{"compound": "glassy InGaZnO4", "system": "O atom (bonded to 4 In; to 3 In without the defect; 3.19 Å from the defect) at interstitial H (charge -1; as a hydroxyl; nearest metals Ga at 2.4 Å, In at 2.5 Å, In at 2.7 Å, In at 2.9 Å and In at 3.1 Å)", "method": "r2SCAN meta-GGA", "remark": "not checked against measurements; a learned potential made the glass; metals trap two of the electrons, and in HSE06 such forms are almost never as stable as charge +1; includes a lasting rearrangement of the glass; without the cell's charged background, about 0.2 eV higher per unit of positive charge; with the core hole its sign may differ", "ΔE_B(O 1s, initial state) with respect to the pristine-film O average [eV]": -0.18, "O 1s binding energy shift without final-state effects, relative to the same atom in the absence of the defect [eV]": 0.03}